Simulation summary

BaAgI2Br [C2]
functional: DFT (r2SCAN)
theoretical lowest direct bandgap: 3.369 eV

HfSH2 [R3m, No. 160]
functional: HISS
theoretical lowest direct bandgap: 1.605 eV

MgCdSSe [P3m1, No. 156]
functional: evGW0@r2SCAN
theoretical lowest direct bandgap: 2.590 eV

BaNiO2 [Cmcm, No. 63]
functional: hybrid DFT (HSE06)
theoretical lowest direct bandgap: 2.829 eV